Computed values

Calculations on cubic Al4CuMgO8 [F-43m] with MACE-MPA-0 (machine-learned potential) yield a lowest zone-center optical phonon frequency (negative if imaginary) of 157.4 cm⁻¹.

Calculations on marcasite-type RuAs2 [Pnnm] (+2.4% biaxial strain in the (001) plane, other dimensions held) with DFT (PBEsol) yield a lowest zone-center optical phonon frequency (negative if imaginary) of 123.2 cm⁻¹.

Calculations on PbSi4C5 [R3m] (-3.6% biaxial strain in the (0001) plane) with PET-OMat-S (machine-learned potential) yield a lowest zone-center optical phonon frequency (negative if imaginary) of 66.42 cm⁻¹.

Calculations on monoclinic YSc4N5 [C2/m] with PET-MAD-S 1.6 (machine-learned potential) yield a lowest zone-center optical phonon frequency (negative if imaginary) of 175.5 cm⁻¹.